Simulation summary

| compound | case | functional | remark | net s spin on the atom (in its PAW sphere) [electrons] | net p spin on the atom (in its PAW sphere) [electrons] | net d spin on the atom (in its PAW sphere) [electrons] |
|---|---|---|---|---|---|---|
| amorphous InGaZnO4 (cooled at 3 K/ps) | In atom (neighbours O at 2.07, 2.15, 2.16, 2.24 and 2.38 Å; nearest metal Zn at 3.00 Å; 4.3 Å from the defect) at an O vacancy (charge +1; the missing O was bonded to 3 In and 1 Zn; nearest metals In at 2.1 Å, Zn at 2.2 Å, In at 2.6 Å, In at 3.1 Å and In at 3.3 Å) | r2SCAN | a learned potential made the glass; it may ionize in a larger cell; this form is never the stable one in HSE06 | 0.008 | 0.000 | 0.001 |